Calculated properties

When a surface Zn atom (bonded to 3 O, and to O of the adsorbate; level with the adsorbate-free surface's top heavy atom; Zn-O 1.90 to 1.99 Å, Zn-adsorbate O 1.98 Å) beside reacted HCOOH (split into CHO2 (on Zn) and H (on O)) on bare (10-10) facet of hexagonal wurtzite ZnO (surface coverage 0.75 nm⁻²) is calculated with r2SCAN ΔSCF on r2SCAN+rVV10 geometries (remark: its calibration, in a metal, may not carry over; other products may be lower), the core-level Zn 2p3/2 binding energy (from the vacuum level of the adsorbate-free surface, calibrated to one measured line) is 1026.12 eV.